DFT-HSE06 run on VPd3 [#221], Y dopant on a Pd site, site fraction 1/24 (remark: doubtful: it includes the strain energy of another functional's geometry) finished: substitution energy = -2.26 eV
DFT-HSE06 run on CaZrSi2O7 [#5], B dopant on a Si site, site fraction 1/6 finished: substitution energy = 4.41 eV
MACE-MPA-0 (machine-learned potential) run on chalcopyrite ZnSnAs2 [#122], Se dopant on an As site, site fraction 1/16 finished: substitution energy = -0.33 eV
PET-OMat-S (machine-learned potential) run on AsP3 [#146], Sb dopant on an As site, site fraction 1/18 finished: substitution energy = 0.19 eV
DFT-PBEsol run on Y2Si2O7 [#11], La dopant on an Y site, site fraction 1/8 (remark: doubtful: the cell isn't fully relaxed) finished: substitution energy = 0.39 eV
HSE06+D3(BJ) run on stibnite Sb2S3 [Pnma], Hg substituting for Sb (3-fold site), 1 in 16 (remark: doubtful: it includes the strain energy of another functional's geometry) finished: substitution energy = 1.71 eV
PET-OMat-S (machine-learned potential) run on Sr2Ta2O7 [#63], K dopant on a Sr site (12-fold site), site fraction 1/8 finished: substitution energy = 3.41 eV
DFT-HSE06 run on GaS [R-3m], Si substituting for S, 1 in 14 (remark: doubtful: it includes the strain energy of another functional's geometry) finished: substitution energy = 3.50 eV
SCAN run on NiSi2 [#225], Ti dopant on a Si site, site fraction 1/16 (remark: doubtful: it includes the strain energy of another functional's geometry) finished: substitution energy = -0.73 eV
DFT (LDA) run on CaScZn4 [F-43m], Ag substituting for Zn, 1 in 16 (remark: doubtful: it includes the strain energy of another functional's geometry) finished: substitution energy = 0.11 eV
DFT-r2SCAN run on TaSi2 [#151], Mg dopant on a Ta site, site fraction 1/9 finished: substitution energy = 2.74 eV
rMS-RPBEl run on MnAu4Ag [#123], Mo dopant on a Mn site, site fraction 1/4 (remark: not the ground state; doubtful: it includes the strain energy of another functional's geometry) finished: substitution energy = 2.24 eV
DFT-r2SCAN run on Pd6NiAu2Sn6 [#156], Ga dopant on a Sn site (site 4 of 6), site fraction 1/18 (remark: doubtful) finished: substitution energy = -0.42 eV
DFT (LDA) run on Au2Zn3 [#164], Ni dopant on an Au site, site fraction 1/18 (remark: doubtful: it includes the strain energy of another functional's geometry) finished: substitution energy = 0.04 eV
MACE-MPA-0 (machine-learned potential) run on ordered Si0.5Ge0.375Sn0.125 [#5], Pb dopant on a Sn site, site fraction 1/6 finished: substitution energy = 0.73 eV
DFT-PBEsol run on SrB2F8 [#12], Al dopant on a B site, site fraction 1/8 finished: substitution energy = -1.67 eV